Computed values

formula & system & functional & remark & result \\
\hline
InGaZnO$_{4}$ (amorphous) & O atom (bonded to 2 In and 1 Zn; 3.39 Å from the defect) at an O vacancy holding one H (charge -1; as H on metal; the missing O was bonded to 3 In; nearest metals In at 1.9 Å, In at 2.0 Å, In at 2.2 Å, Zn at 3.0 Å and In at 3.1 Å) & r2SCAN & such values missed their lab check; a learned potential made the glass; it may ionize in a larger cell; metals trap two of the electrons, and in HSE06 such forms are almost never as stable as charge +1 & nuclear quadrupole coupling constant C_Q of ¹⁷O 3.46 MHz; quadrupolar asymmetry 0.23 \\
amorphous Ga-Zn-O with Ga:Zn = 5:1 & O atom (bonded to 2 Ga and 1 Zn at 1.86 to 2.04 Å) (the higher in coupling of 2 such), defect-free, melt-quenched sample 2 & LAK on r2SCAN geometries & such values missed their lab check; a learned potential made the glass & nuclear quadrupole coupling constant C_Q of ¹⁷O 5.20 MHz \\
In$_{2}$O$_{3}$ (amorphous) & O atom (bonded to 3 In at 2.08 to 2.10 Å), defect-free, melt-quenched sample 1 & r2SCAN & such values missed their lab check; a learned potential made the glass & nuclear quadrupole coupling constant C_Q of ¹⁷O -2.29 MHz; quadrupolar asymmetry 0.81 \\
a-InGaZnO (In:Ga:Zn = 2:1:2) & O atom (bonded to 1 In, 2 Ga and 1 Zn; 2.98 Å from the defect) at an O vacancy (charge +2; the missing O was bonded to 1 In, 1 Ga and 1 Zn; nearest metals Zn at 2.3 Å, Ga at 2.7 Å, In at 3.0 Å, In at 3.1 Å and Ga at 3.4 Å) & r2SCAN & such values missed their lab check; a learned potential made the glass & nuclear quadrupole coupling constant C_Q of ¹⁷O -3.19 MHz; quadrupolar asymmetry 0.40 \\